First-principles data

With WC, we obtain for BaRh<sub>2</sub>Cd (#166) (remark: doubtful) an average Fermi velocity of 2.195 10⁵ m/s.